First-principles data

Sb3GaSe3STe2 (Cm) by r2SCAN+D3(BJ) → mean electron effective mass 0.24 electron masses
alpha-GeSe (Pnma), sheet, 3 layers by DFT-PBE (remark: doubtful) → mean electron effective mass 0.16 electron masses
3R-molybdenum disulfide, sheet, 3L by optB86b-vdW → mean electron effective mass 0.76 electron masses
SnPtS4 (P2/m) by PBE+D3(BJ) → mean electron effective mass 0.47 electron masses
ScSbSe2Te (R3m) by DFT (LDA) → mean electron effective mass 0.55 electron masses
Zr3SiGe2N8 (C2) by DFT-PBE → mean electron effective mass 0.60 electron masses
Al2TaNbO8 (Cm) by RPBE → mean electron effective mass 1.48 electron masses
Ga2TeSe (P6_3mc), sheet, 2L by rev-vdW-DF2 → mean electron effective mass 0.13 electron masses
Mg4SnSiO8 (F-43m) by r2SCAN+D3(BJ) → mean electron effective mass 0.36 electron masses
BaSrF4 (R-3m) by WC → mean electron effective mass 0.50 electron masses
In2SeS (P3m1), sheet, layer count 1 by GLLB-SC → mean electron effective mass 0.25 electron masses
CdZnAlGa3O8 (R3m) by DFT (LDA) → mean electron effective mass 0.25 electron masses